First-principles data

| formula | case | method | remark | A_iso(¹¹⁵In) [MHz] | ¹¹⁵In hyperfine interaction along the principal axis of weakest coupling [MHz] | ¹¹⁵In hyperfine coupling tensor principal component (intermediate in magnitude) [MHz] | strongest principal hyperfine coupling to the indium-115 nucleus [MHz] |
|---|---|---|---|---|---|---|---|
| InGaZnO4 (amorphous, quench rate = 3 K/ps) | In atom (neighbours O at 2.08, 2.10, 2.13, 2.23 and 2.25 Å; nearest metal Ga at 3.21 Å; 2.32 Å from the defect) at an O vacancy (charge +1; the missing O was bonded to 3 In; nearest metals In at 1.8 Å, In at 2.3 Å, In at 2.4 Å, Ga at 2.9 Å and Ga at 3.5 Å) | DFT-r2SCAN | not checked against measurements; a learned potential made the glass; it may ionize in a larger cell; this method's Ga and In couplings were 30 to 70% too small in two measured radicals; the isotropic part lacks core polarization; this form is never the stable one in HSE06 | 312 | 302 | 304 | 331 |